Calculated properties

| Compound | Space group | Functional | Result |
|---|---|---|---|
| tetragonal Fe$_8$CoGa intermetallic | #83 | r2SCAN meta-GGA | cell volume per atom 11.8 Å^3/atom |
| Li3Co4MnO8 | P-1 | r2SCAN meta-GGA | cell volume per atom 8.8 Å^3/atom |
| tetragonal thorium nickel platinum phosphide (Th$_3$Ni$_2$PtP$_4$) | #122 | r2SCAN meta-GGA | formation energy from the elements -1.23 eV per atom |
| tetragonal zirconium technetium hydride (Zr$_2$TcH$_6$) | #139 | DFT (PBEsol) | density 6.56 g/cm^3; density of states at the Fermi energy 0.25 per eV per atom |